With r2SCAN, we obtain for Mg2Nb3AlB12 (P6/mmm, no. 191) a modulus of rigidity of 188 GPa and an E-modulus of 435 GPa.

Calculations on MgCd2Sb6 (F222) (temperature: 300) with r²SCAN+rVV10 yield a lattice thermal conductivity along the most conductive direction at 300 K (BTE, r2SCAN) of 1.97 W/m·K, a κL (avg., isotopically pure, 300 K, r2SCAN-BTE) of 1.56 W/m·K, a r2SCAN BTE 4ph share of heat-carrying phonon scattering at T = 300 K of 13.2 %, a mean free path above which phonons carry half of the heat at 300 K (Boltzmann transport, r²SCAN) of 66.3 nm, a κph,a (300 K, r2SCAN BTE) of 1.24 W/m·K and a κL along b at 300 K (r2SCAN, phonon BTE) of 1.44 W/m·K.

With r2SCAN, we obtain for ScTiRu2 (Fm-3m) (spin-orbit: if heavy) a r2SCAN resistivity of a square wire of width 8 nm at 300 K, including any spin-orbit correction of 16.6 μΩ-cm.

With r2SCAN, we obtain for Ca2HgGe(1 1 0) (Fm-3m, no. 225) a surface formation energy of 0.73 J m-2.